Simulation summary

Compound; Space group; Functional; W spin magnetic moment ms [Bohr magnetons]
W18O49; P2/m; revPBE; 0.00
WCl4; C2/m; PBEsol; 0.00
WTe2; Pmn21; HSEsol; 0.00
monoclinic WO2; -; vdW-DF-cx; 0.00
W10O29; P2/m; r2SCAN+D4; 0.00